1. SrCaPd8Sn4 (I422, No. 97): SevenNet-0 (machine-learned potential) E_form -0.69 eV per atom
2. Mg8Pt4Pd2LiZn (P2/m, No. 10): DFT (PBEsol) volume 15.7 Å³ per atom
3. In5P3As2 (C2, No. 5): r2SCAN meta-GGA hole effective mass m_h* harmonically averaged over directions 0.114 mₑ
4. Ta4AlW5 (P4/mmm, No. 123), (100) biaxial strain, ε = -1.2%: r2SCAN+SOC average DOS within approximately ±0.2 eV of the Fermi level 0.649 states/eV per atom
5. Ru2CuAl6 (C2/c, No. 15), -1.5% [010] uniaxial strain: r2SCAN meta-GGA a-axis lattice constant 7.200 Å, unit-cell edge length b 12.17 Å, unit-cell edge length c 7.148 Å, D_calc 4.816 g/cm3, average nearest-neighbor distance 2.504 Å, smallest first-neighbour distance of ruthenium 2.494 Å
6. Cu3VSe4 (P-43m), started as Cmm2: DFT (PBEsol) relative energy E_rel (reference: Imm2 structure) -137.4 meV atom⁻¹
7. K3SbO4 (Imm2, No. 44): DFT (PBEsol) hole effective mass m_h* harmonically averaged over directions 3.156 mₑ
8. Ga4TiO8 (C2/m, No. 12), sheared by +1.5% between the [001] and [010] axes: r2SCAN meta-GGA strong-absorption onset (α = 10 μm⁻¹) 4.023 eV, optical reflectivity at a wavelength of 589 nm 12.53 %, n at 589 nm 2.096, imaginary refractive index (589 nm) 0.000, n at 193 nm 2.011, imaginary refractive index (193 nm) 0.620
9. PtPdIn4 (P4/mmm, No. 123): PET-OMat-S (machine-learned potential) volume 22.6 Å³ per atom
10. Fe4Pt3Ag2 (C2/m, No. 12): DFT (PBEsol) volume 13.9 Å³ per atom
11. Cu3BrI2 (Imm2, No. 44): GFN1-xTB (tight binding) compression modulus 52 GPa
12. Cs2BaSrTe2F2 (P4mm): r2SCAN meta-GGA volume 33.2 Å³ per atom
13. PbNiC2O6 (R-3m, No. 166), under an applied pressure of 5 GPa: DFT (PBEsol) volume 10.8 Å³ per atom
14. VMn4Mo5 (P4/mmm): WC average DOS within approximately ±0.2 eV of the Fermi level 1.246 states/eV per atom
15. BaMoF6 (R-3), +1.12% shear strain between [11-20] and [0001]: DFT (PBEsol) magnetization M 0.25 Bohr magnetons per atom
16. TiNi2Ga (P4/mmm, No. 123), (001) biaxial strain, ε = +0.8%: HSE06 hybrid DFT calculated electronic band gap 0.00 eV
17. orthorhombic-I ZrO2, (001) biaxial strain, ε = -1.6%: evGW0@PBEsol calculated electronic band gap 5.69 eV; vs experiment: unstrained ZrO2 (phase not stated): band gap = 5.8 eV (indirect)
18. Hg2Sn2P3Sb (C2, No. 5): MACE-MPA-0 (machine-learned potential) volume 27.8 Å³ per atom
19. CrFCl2 (Immm, No. 71), (001) biaxial strain, ε = +1%: DD-r2SCANH maximum local spin moment 2.957 Bohr magnetons
20. NaCa2BiO5 (Immm, No. 71): TASK (remark: doubtful) hole effective mass m_h* harmonically averaged over directions 2.254 mₑ
21. SiSe2 (P21/c, No. 14): HSE06 hybrid DFT calculated minimum direct band gap 3.277 eV
22. Pd4Ni4Si3Ge (I4mm, No. 107): HISS calculated electronic band gap 0.00 eV
23. MgHg3S4 (C2/m, No. 12), at the lattice parameters of MgHg3Se4: evGW0@r2SCAN calculated electronic band gap 1.74 eV
24. Al6Te2Se3S (P3m1, No. 156), under biaxial strain of +2% in the (0001) plane, other dimensions fixed: r2SCAN+D3(BJ) calculated electronic band gap 1.30 eV
25. IrB (Cmcm, No. 63): HSE06 hybrid DFT calculated electronic band gap 0.00 eV
26. Sc4FeAl3 (P4/mmm, No. 123), (001) biaxial strain, ε = +2.4%: OFR2 (remark: doubtful) strain energy 6.708 meV atom⁻¹
27. AuTlI4 (C2/m, No. 12), under an applied pressure of 2 GPa: DFT-LDA volume 33.0 Å³ per atom
28. ZrPd5Ag2 (I4/mmm, No. 139): WC average DOS within approximately ±0.2 eV of the Fermi level 0.341 states/eV per atom
29. CsGdO2 (P63/mmc, No. 194): DFT (PBEsol) D_calc 7.211 g/cm3, average nearest-neighbor distance 2.522 Å, a-axis lattice constant 3.560 Å, unit-cell edge length c 13.52 Å, average distance from the O site to its 3 nearest neighbors 2.347 Å
30. CsSr2BiO5 (Immm, No. 71): HSE06 hybrid DFT m_e* 0.52 mₑ
31. Rb2Au6SnSi (R3m, No. 160): DFT (PBEsol) (remark: doubtful: two programs disagree under PBEsol) n at 193 nm 1.027
32. BiGaSeO6 (P312, No. 149), at the lattice parameters of BiGaTeO6: MS2 calculated minimum direct band gap 1.968 eV